First-principles data

According to HSE06 on r²SCAN geometries, the nearest metal to an H on metal at interstitial H (charge -1) in amorphous indium gallium zinc oxide with an atomic ratio of In:Ga:Zn = 1:3:6 (remark: such values missed their lab check; a learned potential made the glass; some sites include a lasting rearrangement of the glass; most sites probably have a lower form) has an average absolute value of e²qQ/h (C_Q) for ⁶⁷Zn at 23 such sites occupied by zinc of 21.6 MHz, a minimum magnitude of the ⁶⁷Zn quadrupolar coupling constant C_Q over 23 sites where that atom is Zn of 8.7 MHz, a ⁶⁷Zn C_Q magnitude (max of 23 Zn sites) of 44.8 MHz, a spread (1 s.d.) in the absolute value of the nuclear quadrupole coupling constant C_Q of ⁶⁷Zn among 23 sites where the atom is zinc of 8.1 MHz, a ⁶⁷Zn NQCC magnitude abs(C_Q), averaged over the 18 sites where it is bonded to 3 O and 1 H of 22.8 MHz and a ⁶⁷Zn NQCC magnitude abs(C_Q), averaged over the 5 sites where it is bonded to 4 O and 1 H of 17.4 MHz. According to HSE06 on r²SCAN geometries, the nearest metal to an H on metal at an O vacancy holding two H (charge 0) in amorphous indium gallium zinc oxide with an atomic ratio of In:Ga:Zn = 5:1:6 (remark: such values missed their lab check; a learned potential made the glass; some sites include a lasting rearrangement of the glass) has an average absolute value of e²qQ/h (C_Q) for ⁶⁷Zn at 6 such sites occupied by zinc of 18.7 MHz, a minimum magnitude of the ⁶⁷Zn quadrupolar coupling constant C_Q over 6 sites where that atom is Zn of 5.6 MHz, a ⁶⁷Zn C_Q magnitude (max of 6 Zn sites) of 33.7 MHz, a spread (1 s.d.) in the absolute value of the nuclear quadrupole coupling constant C_Q of ⁶⁷Zn among 6 sites where the atom is zinc of 9.6 MHz, a ⁶⁷Zn NQCC magnitude abs(C_Q), averaged over the 3 sites where it is bonded to 3 O and 1 H of 21.0 MHz and a ⁶⁷Zn NQCC magnitude abs(C_Q), averaged over the 3 sites where it is bonded to 4 O and 1 H of 16.3 MHz.